Simulation summary

Q: What does DFT-r2SCAN give for orthorhombic Lu2BN2 in Cmcm, #63?
A: The transparency bandwidth above the lowest plasmon energy is 0.00 eV, the bandwidth of hyperbolic dispersion is 0.97 eV, the metric chroma (C*) is 7, the lightness L* is 57, the colour coordinate a* is -1 and the CIE b* is -7.

Q: What does r²SCAN+rVV10 give for Na4PtH4 in I4/m?
A: The transparency bandwidth above the lowest plasmon energy is 0.58 eV, the bandwidth of hyperbolic dispersion is 0.00 eV, the metric chroma (C*) is 2, the lightness L* is 69, the colour coordinate a* is 1 and the CIE b* is -1.

Task: estimate the r²SCAN+rVV10 result for tetragonal AgAlCl5 in I-4, #82.
Answer: transparency bandwidth above the lowest plasmon energy 3.43 eV, bandwidth of hyperbolic dispersion 1.03 eV, metric chroma (C*) 38, lightness L* 50, colour coordinate a* 13 and CIE b* 36

Task: estimate the r²SCAN+rVV10 result for rhombohedral K4H2Cl in R-3m, #166.
Answer: transparency bandwidth above the lowest plasmon energy 3.16 eV, bandwidth of hyperbolic dispersion 1.02 eV, metric chroma (C*) 34, lightness L* 54, colour coordinate a* -30 and CIE b* 17

Task: estimate the r²SCAN+rVV10 result for CsScI3 in P63/mmc.
Answer: transparency bandwidth above the lowest plasmon energy 2.68 eV, smallest principal value of ħω_p 0.85 eV, solar absorptance αs (flat surface) 83 % and plasmonic figure of merit −ε′/ε″ at 633 nm 0.00

Task: estimate the DFT-r2SCAN result for gamma-magnesium silver antimonide.
Answer: transparency bandwidth above the lowest plasmon energy 0.03 eV, bandwidth of hyperbolic dispersion 0.00 eV, metric chroma (C*) 8, lightness L* 73, colour coordinate a* 1 and CIE b* -8

Task: estimate the DFT-r2SCAN result for rhombohedral Li12Zn3Al3Sn2 in R3m, #160.
Answer: transparency bandwidth above the lowest plasmon energy 0.00 eV, bandwidth of hyperbolic dispersion 0.00 eV, metric chroma (C*) 36, lightness L* 56, colour coordinate a* 25 and CIE b* -25

Q: What does r²SCAN+rVV10 give for rhombohedral CaCu4P2 in R-3m, #166?
A: The transparency bandwidth above the lowest plasmon energy is 0.00 eV, the bandwidth of hyperbolic dispersion is 0.00 eV, the metric chroma (C*) is 1, the lightness L* is 73, the colour coordinate a* is 0.00 and the CIE b* is 1.

Task: estimate the DFT-r2SCAN result for Ag4TeS7 in Pm.
Answer: transparency bandwidth above the lowest plasmon energy 0.00 eV, bandwidth of hyperbolic dispersion 0.00 eV, metric chroma (C*) 26, lightness L* 45, colour coordinate a* 25 and CIE b* 6

Q: What does DFT-r2SCAN give for trigonal K6HCl3 in P3m1, #156?
A: The transparency bandwidth above the lowest plasmon energy is 3.25 eV, the bandwidth of hyperbolic dispersion is 0.46 eV, the metric chroma (C*) is 84, the lightness L* is 53, the colour coordinate a* is 16 and the CIE b* is 82.

Task: estimate the r²SCAN+rVV10 result for rhombohedral NaCa2N in R-3m, #166.
Answer: transparency bandwidth above the lowest plasmon energy 0.00 eV, bandwidth of hyperbolic dispersion 0.68 eV, metric chroma (C*) 12, lightness L* 58, colour coordinate a* 9 and CIE b* 7

Task: estimate the DFT-r2SCAN result for hexagonal BaPdP in P63/mmc, #194.
Answer: transparency bandwidth above the lowest plasmon energy 0.00 eV, bandwidth of hyperbolic dispersion 0.56 eV, metric chroma (C*) 10, lightness L* 74, colour coordinate a* -3 and CIE b* 9

Q: What does r²SCAN+rVV10 give for orthorhombic KThSe4 in Pmmm, #47?
A: The transparency bandwidth above the lowest plasmon energy is 0.00 eV, the bandwidth of hyperbolic dispersion is 2.78 eV, the metric chroma (C*) is 5, the lightness L* is 70, the colour coordinate a* is -1 and the CIE b* is 5.

Task: estimate the r²SCAN+rVV10 result for trigonal LiZrSe2 in P-3m1, #164.
Answer: transparency bandwidth above the lowest plasmon energy 0.23 eV, bandwidth of hyperbolic dispersion 0.86 eV, metric chroma (C*) 16, lightness L* 63, colour coordinate a* -13 and CIE b* 10

Q: What does DFT-r2SCAN give for tetragonal NaSrBiI2 in I4/mmm, #139?
A: The transparency bandwidth above the lowest plasmon energy is 0.42 eV, the bandwidth of hyperbolic dispersion is 1.81 eV, the metric chroma (C*) is 52, the lightness L* is 53, the colour coordinate a* is 48 and the CIE b* is 20.

Q: What does r²SCAN+rVV10 give for rhombohedral NaCu2S2 in R-3m, #166?
A: The transparency bandwidth above the lowest plasmon energy is 0.16 eV, the bandwidth of hyperbolic dispersion is 0.88 eV, the metric chroma (C*) is 17, the lightness L* is 39, the colour coordinate a* is 17 and the CIE b* is -3.

Q: What does r²SCAN+rVV10 give for orthorhombic YTeSe in Cmcm, #63?
A: The transparency bandwidth above the lowest plasmon energy is 0.00 eV, the bandwidth of hyperbolic dispersion is 1.80 eV, the metric chroma (C*) is 11, the lightness L* is 63, the colour coordinate a* is 10 and the CIE b* is 5.

Q: What does DFT-r2SCAN give for cubic KTcO3 in Pm-3m, #221?
A: The transparency bandwidth above the lowest plasmon energy is 0.31 eV, the bandwidth of hyperbolic dispersion is 0.00 eV, the metric chroma (C*) is 55, the lightness L* is 60, the colour coordinate a* is 46 and the CIE b* is 30.

Q: What does DFT-r2SCAN give for SrPtN in P4/mmm?
A: The transparency bandwidth above the lowest plasmon energy is 0.00 eV, the bandwidth of hyperbolic dispersion is 2.55 eV, the metric chroma (C*) is 1, the lightness L* is 74, the colour coordinate a* is -1 and the CIE b* is -1.

Task: estimate the DFT-r2SCAN result for tetragonal YSeS in P4/nmm, #129.
Answer: transparency bandwidth above the lowest plasmon energy 0.00 eV, bandwidth of hyperbolic dispersion 2.03 eV, metric chroma (C*) 48, lightness L* 78, colour coordinate a* 1 and CIE b* 48

Q: What does DFT-r2SCAN give for orthorhombic NaOs2O2Br6 in Immm, #71?
A: The transparency bandwidth above the lowest plasmon energy is 3.08 eV, the bandwidth of hyperbolic dispersion is 0.94 eV, the metric chroma (C*) is 1, the lightness L* is 64, the colour coordinate a* is 1 and the CIE b* is 1.

Q: What does r²SCAN+rVV10 give for CaTaO3 in Cmcm?
A: The transparency bandwidth above the lowest plasmon energy is 2.28 eV, the bandwidth of hyperbolic dispersion is 2.20 eV, the metric chroma (C*) is 33, the lightness L* is 66, the colour coordinate a* is -7 and the CIE b* is 32.

Task: estimate the DFT-r2SCAN result for 3R-tantalum carbosulfide in R-3m, #166.
Answer: transparency bandwidth above the lowest plasmon energy 0.00 eV, bandwidth of hyperbolic dispersion 1.15 eV, metric chroma (C*) 10, lightness L* 59, colour coordinate a* -3 and CIE b* -9

Task: estimate the DFT-r2SCAN result for orthorhombic SrCaCu2O4 in Amm2, #38.
Answer: transparency bandwidth above the lowest plasmon energy 0.57 eV, bandwidth of hyperbolic dispersion 2.17 eV, metric chroma (C*) 23, lightness L* 66, colour coordinate a* 0.00 and CIE b* 23